Calculations on a (0001) film of NbNi3 (about 13 Å thick, with V for the outermost Nb) with hybrid DFT (HSE06) yield a density of states within about 0.2 eV of the Fermi level of 0.178 states/eV per atom, a spin polarisation near the Fermi level of 4.72 % and a largest spin moment on one atom of 2.217 μB.
With DFT (PBEsol), we obtain for the (100) surface plane of PtAl3 (Pnma) (6.8-Å-thick slab) a density of states within about 0.2 eV of the Fermi level of 0.196 states/eV per atom.
With HSE12s, we obtain for a sheet of Sb3Se4 (R-3m) (2 layers) a density of states within about 0.2 eV of the Fermi level of 0.361 states/eV per atom.
Calculations on the (110) surface of Ba5Ag (P4/mmm) (8.8 Å film) with hybrid DFT (HSE06) yield a density of states within about 0.2 eV of the Fermi level of 1.199 states/eV per atom.
Calculations on the (100) surface of LaCu2GaGe (P4/nmm) (4.2 Å film) with HISS yield a density of states within about 0.2 eV of the Fermi level of 0.702 states/eV per atom.
Calculations on the (110) surface plane of Ti4AlSb (C2/m) (6.8-Å-thick slab) with hybrid DFT (HSE06) yield a density of states within about 0.2 eV of the Fermi level of 0.625 states/eV per atom.
Calculations on the (110) surface plane of Zr3Fe2Ir (P4/mmm) (6.8-Å-thick slab) with hybrid DFT (HSE06) yield a density of states within about 0.2 eV of the Fermi level of 0.416 states/eV per atom, a spin polarisation near the Fermi level of -12.18 % and a largest spin moment on one atom of 2.915 μB.
Calculations on a sheet of CrSb3S8 (R-3m) (2 layers) with DFT (r2SCAN) yield a density of states within about 0.2 eV of the Fermi level of 0.269 states/eV per atom, a spin polarisation near the Fermi level of -4.19 % and a largest spin moment on one atom of 2.543 μB.
With r2SCAN+D3(BJ), we obtain for the (001) surface plane of Hf2O (Pnnm) (7.9-Å-thick slab) a density of states within about 0.2 eV of the Fermi level of 0.628 states/eV per atom.
Calculations on the (11-20) surface plane of Zr2VC (P63/mmc) (4.8-Å-thick slab) with DFT (r2SCAN) (remark: doubtful) yield a density of states within about 0.2 eV of the Fermi level of 0.572 states/eV per atom, a spin polarisation near the Fermi level of 50.74 % and a largest spin moment on one atom of 2.381 μB.
Calculations on the (010) surface of Cu2NiO3 (Pmmn) (18.7 Å film) with DFT (PBEsol) (remark: not the ground state) yield a density of states within about 0.2 eV of the Fermi level of 0.582 states/eV per atom, a spin polarisation near the Fermi level of -5.19 % and a largest spin moment on one atom of 1.357 μB.
With AM05, we obtain for the (100) surface plane of Pt2NiZn (I4/mmm) (5.8-Å-thick slab) a density of states within about 0.2 eV of the Fermi level of 1.085 states/eV per atom, a spin polarisation near the Fermi level of -37.40 % and a largest spin moment on one atom of 0.606 μB.